compound & system & experiment & theory & remark & result \\
\hline
orthorhombic AlInN2(100) [wurtzite (11-20)]/antifluorite K2Te(110) junction & - & - & r²SCAN+rVV10 & - & W_sep 0.65 J m-2; shortest nearest-neighbour distance across the interface 2.83 Å; potential step due to the interface dipole 0.76 eV \\
β′-TaRu(110)/SiO2(101) (I-42d) contact & - & - & r²SCAN+rVV10 with HSE06 band edges & this method failed a lab check: a barrier's change between two metals on one substrate & n-type Schottky barrier height 2.12 eV; p-type Schottky barrier height 5.71 eV \\
B-for-Al or B-for-Ga substitution at the heterointerface of Al0.25Ga0.75As on (001)-oriented GaAs & 1.56×10¹⁴ per cm² & - & r²SCAN & - & site energy when replacing gallium in the interior of Al0.25Ga0.75As, with the main interface site taken as zero 0.06 eV; site energy when replacing aluminum in the interior of Al0.25Ga0.75As, with the main interface site taken as zero 0.00 eV \\
Nb(110) on a zircon-structured HfSiO4(100) substrate & - & - & r²SCAN+rVV10 & - & film–substrate separation 1.84 Å \\
Si(100) covered by Hf & - & Hf on Si: Schottky barrier for electrons = 0.58 eV (300 K, n-type, highest reported value), Schottky barrier for holes = 0.9 eV (p-type) & r²SCAN with HSE06 band edges & - & n-type Schottky barrier height 0.12 eV; p-type Schottky barrier height 1.00 eV \\
tetragonal MgF2(101)/cubic Fe(110) junction & - & - & r²SCAN+rVV10 & this method missed its lab check & film's out-of-plane static permittivity 4.80 \\
a-HfO2 covered by crystalline V3TaN4, with 4.5 interfacial O atoms per nm² & - & - & r²SCAN & a learned potential made the glass & workfunction of the detached gate metal 5.973 eV \\
I-42d CuAlSe2(101) on I-42d AgAlS2(101) & - & - & HSE & not checked against measurements & valence band discontinuity ΔEv (positive if higher in the film) 1.08 eV; conduction band discontinuity ΔEc (positive if higher in the film) 0.20 eV \\
Ir(111) on a TiO2(101) (anatase type) substrate & - & - & r²SCAN+rVV10 with HSE06 band edges & - & n-type Schottky barrier height 0.48 eV \\
monoclinic HfO2(11-1)/cubic RbHgF3(100) & - & - & r²SCAN+rVV10 with HSE06 band edges & - & valence band discontinuity ΔEv (positive if higher in the film) 0.13 eV; conduction band discontinuity ΔEc (positive if higher in the film) 3.57 eV \\
TiN(001) on La2SiO5(−101) (X1 oxyorthosilicate structure) & - & - & r²SCAN+rVV10 & this method failed a lab check: a work of adhesion's change between two substrates & W_sep 1.09 J m-2; min(W_sep, 2γ_metal) 1.09 J m-2; wetting angle 113 ° \\
SiGe(100) covered by PdPb2 & - & - & r²SCAN with HSE06 band edges & this method failed its lab check & n-type Schottky barrier height 0.76 eV; p-type Schottky barrier height 0.27 eV \\